Simulation summary

Q: What does r²SCAN+rVV10 give for a (100) slab of Li$_3$BrI$_2$ (No. 44) (10.9 Å film)?
A: The ionisation energy is 6.84 eV.

Task: estimate the hybrid DFT (HSE06) result for a (010) slab of PtNi$_3$ (No. 12) (5.2 Å film).
Answer: calculated band-gap energy 0.00 eV

Task: estimate the optB86b-vdW result for the (110) surface of BaAgSbSe3 (P21/m) (11.3 Å film).
Answer: E$_{vac}$ − E$_{CBM}$ 3.29 eV

Q: What does WC give for Li$_2$SiTeSe$_2$ (No. 36)?
A: The average electron effective mass is 0.51 mₑ.

Q: What does N12 give for the neutral N vacancy (V$_{N}$) (site 3 of 3) in Ga$_6$N$_3$P$_2$As (No. 6) (24-atom cell)?
A: The mean density of states in a window of roughly ±0.4 eV centred on E$_F$ is 0.145 states/eV per atom.

Q: What does hybrid DFT (HSE06) give for In on the Ga site (In$_{Ga}$) in V$_4$GaC$_2$ (No. 63) (1 in 6) (remark: doubtful: it includes the strain energy of another functional's geometry)?
A: The substitution energy E$_{sub}$ is 1.76 eV.

Task: estimate the r²SCAN+rVV10 result for PbSnSSe (No. 160).
Answer: ΔE$_f$ -0.58 eV/atom

Task: estimate the DFT (r2SCAN) result for Pt8Cu3Ag (P-4m2) (remark: doubtful).
Answer: mean density of states in a window of roughly ±0.4 eV centred on E$_F$ 0.369 states/eV per atom

Q: What does PET-MAD-S 1.6 (machine-learned potential) give for the (010) surface of Ta3Al (Cmcm) (4.7 Å film)?
A: The surface formation energy is 2.40 J/m2.

Q: What does r²SCAN+D3(BJ)-ATM give for a neutral Li interstitial defect (Liᵢ) in double perovskite NaCs₂SbCl₆ (No. 225) (30-site supercell, all Δμ = 0 relative to the elemental phases)?
A: The formation energy is -0.57 eV.

Task: estimate the DFT (PBEsol) result for B1 CrN (remark: not the ground state).
Answer: orbital moment m$_{orb}$ of the most strongly magnetic element -0.035 μ_B

Task: estimate the HSEsol+SOC result for Cs$_2$GeF$_2$Cl$_4$ (No. 139).
Answer: calculated band-gap energy 4.70 eV

Q: What does DFT (PBEsol) give for La$_4$PtNiPd$_2$ (No. 25)?
A: The ΔE$_f$ is -0.73 eV/atom.

Q: What does r²SCAN+SOC give for the (11-20) surface of Ti2TaMo3 (P3m1) (9.1 Å film)?
A: The mean density of states in a window of roughly ±0.2 eV centred on E$_F$ is 1.056 states/eV per atom.

Q: What does hybrid DFT (HSE06) give for the (10-10) surface of CaAg2Ga (R-3m) (3.9 Å film)?
A: The mean density of states in a window of roughly ±0.2 eV centred on E$_F$ is 0.369 states/eV per atom.

Task: estimate the DFT (PBEsol) result for O substituting for F in Cs4HF3 (Pm-3m) (1 in 12) (remark: doubtful: the moment doesn't fit the electron count, so bands are partly filled on this k-mesh).
Answer: M$_{tot}$ per cell 0.563 μ_B and max. atomic spin moment m$_s$ 0.527 μ_B

Q: What does BEEF-vdW give for VNi$_2$Ru$_2$Si$_3$ (No. 115) (remark: doubtful: it includes the strain energy of another functional's geometry)?
A: The alloy formation enthalpy from the P4/mmm parent compounds VRu$_4$Si$_3$ and VNi$_4$Si$_3$ is 59.22 meV/atom.

Q: What does r²SCAN+rVV10 give for a (11-20) slab of Ti$_3$Pt$_2$NiSi$_3$ (No. 156) (6.1 Å film)?
A: The WF is 4.27 eV.

Task: estimate the DFT-LDA result for a neutral Sn vacancy in a sheet of MnSnS4 (36-atom cell) (remark: doubtful: the moment doesn't fit the electron count, so bands are partly filled on this k-mesh).
Answer: calculated energy gap between occupied and unoccupied states 0.000 eV

Q: What does GW (G₀W₀@PBE) give for a freestanding sheet of Sn$_2$PtS$_6$ (No. 148) (1 layer)?
A: The calculated band-gap energy is 3.63 eV.

Q: What does r²SCAN+D3(BJ)-ATM give for neutral Sc on the Pd site (Sc$_{Pd}$) (next to 4 Ga, 3 Mg and 1 Sc) in MgScPd$_4$Ga$_2$ (No. 166) (32-atom cell)?
A: The mean density of states in a window of roughly ±0.4 eV centred on E$_F$ is 0.456 states/eV per atom.

Q: What does PBEsol+D3 give for a (100) slab of SrAu$_2$SiSe$_4$ (No. 23) (6.6 Å film) (remark: doubtful: it includes the strain energy of another functional's geometry)?
A: The surface formation energy is 0.67 J/m2.

Task: estimate the DFT (r2SCAN) result for Si on the N site (Si$_{N}$) (next to 1 Al, 4 Sc and 1 Y) in YSc$_2$AlN$_4$ (No. 65) (1 in 16).
Answer: length of lattice vector a 6.378 Å, cell length b 9.452 Å, cell length c 3.211 Å, average distance from the dopant site to its 6 nearest neighbors 2.518 Å and relative change in volume per atom 6.008 %

Q: What does DFT (r2SCAN) give for neutral interstitial H (H$_{i}$) in Hf$_3$Cu$_4$Si$_4$ (No. 12) (33-atom cell, from the pure elements)?
A: The formation energy is 0.68 eV.